{"formula": "tetragonal Nb2AgLaO7", "sg": "I-4m2", "xc": "hybrid DFT (HSE06)", "calculated direct gap E_g^dir [eV]": 2.63}
{"formula": "half-Heusler NiScSb", "sg": "F-43m", "xc": "hybrid DFT (HSE06)", "calculated direct gap E_g^dir [eV]": 1.55}
{"formula": "beta-zinc diphosphate", "xc": "hybrid DFT (HSE06)", "calculated direct gap E_g^dir [eV]": 6.53}
{"formula": "BaCa2P2", "sg": "P-3m1", "xc": "hybrid DFT (HSE06)", "calculated direct gap E_g^dir [eV]": 2.25}
{"formula": "rhombohedral Al4ZnAs4Se", "sg": "R3m", "xc": "hybrid DFT (HSE06)", "calculated direct gap E_g^dir [eV]": 2.48}
{"formula": "Sr4Bi2O", "sg": "I4mm", "xc": "r2SCAN0", "calculated direct gap E_g^dir [eV]": 2.47, "D_calc [g/cm3]": 5.92, "energy above the convex hull of competing phases [meV/atom]": -69}
{"formula": "half-Heusler BiNiY", "sg": "F-43m", "xc": "hybrid DFT (HSE06)", "calculated direct gap E_g^dir [eV]": 1.30, "calculated band gap including spin-orbit coupling [eV]": 0.17}
{"formula": "tetragonal In2AgAsTe2", "sg": "I-4m2", "xc": "hybrid DFT (HSE06)", "calculated direct gap E_g^dir [eV]": 0.52}
{"formula": "tetragonal CuRbO", "sg": "I4/mmm", "xc": "hybrid DFT (HSE06)", "calculated direct gap E_g^dir [eV]": 2.75}
{"formula": "sinoite (disilicon dinitride oxide)", "xc": "hybrid DFT (HSE06)", "calculated direct gap E_g^dir [eV]": 6.60}
{"formula": "protoenstatite (magnesium metasilicate)", "experiment": "MgSiO3 (enstatite, Pbca): band gap 8.8 eV (300 K, normal-incidence specular reflectance)", "xc": "hybrid DFT (HSE06)", "calculated direct gap E_g^dir [eV]": 6.63}
{"formula": "rhombohedral HgMg4S5", "sg": "R3m", "xc": "hybrid DFT (HSE06)", "calculated direct gap E_g^dir [eV]": 2.28, "D_calc [g/cm3]": 3.26, "energy above the convex hull of competing phases [meV/atom]": 23}